- Cd2S7Zn5 in R3m, #160: DFT (r2SCAN) average electron effective mass 0.19 m_e
- copper(I) tetracyanoborate in P-43m, #215, (111)-plane biaxial strain: +2.4%: DFT (LDA) V/N 15.0 A^3/atom
- InSSb in P2_1/m, #11: r2SCAN+rVV10 computed E_gap 1.15 eV
- Au8CoCu in Cmmm, #65: HSEsol (remark: not the ground state) spin polarization near the Fermi level -12.48 %, largest single-site spin moment (m_max) 2.527 μ_B
- HgMg2Te4Zn in Pmm2, #25, +1.6% (100) biaxial strain, out-of-plane dimension fixed: PBE0 computed lowest direct bandgap 2.288 eV
- Al2InN4Sc in P-4m2, #115: BLYP computed lowest direct bandgap 1.950 eV
- MgRu2Al3 in P4/mmm: hybrid DFT (HSE06) (remark: without LO-TO splitting) highest-frequency Γ mode without LO–TO splitting 431 1/cm
- AlF5Mn in Immm, #71: DD-r2SCANH magnetic moment 0.71 μB per atom
- Ca2N2Ru in I4/mmm, #139: DFT (LDA) V/N 14.9 A^3/atom
- AlB3N4 in P-43m, #215, at 16 gigapascals: DFT (PBEsol) V/N 6.7 A^3/atom
- FeLa2O6Zn in R-3, #148: DFT (PBEsol) average DOS within approximately ±0.2 eV of the Fermi level 0.562 states/eV per atom, spin polarization near the Fermi level -99.96 %, largest single-site spin moment (m_max) 1.571 μ_B
- La5NaS8 in I-4, #82: SCAN (remark: doubtful) hole effective mass mh* harmonically averaged over directions 0.701 m_e